Within HSE06 (relaxed in HSE06), H at an interstitial site in amorphous In-W-Zn oxide (In:W:Zn = 3:1:2 at. ratio) (site-averaged) (remark: a learned potential made the glass; not checked against measurements) is found to have an energy of a hydroxyl with two nearby trapped electrons relative to the hydride in charge state -1 of -0.63 eV.